Calculated properties

Task: estimate the r2SCAN+rVV10 result for Mg8O7(OH)2 in No. 2.
Answer: V/N 8.8 Å^3/atom

Q: What does r2SCAN+U give for CoTeO3 in No. 148?
A: The net magnetization is 0.00 μB per atom.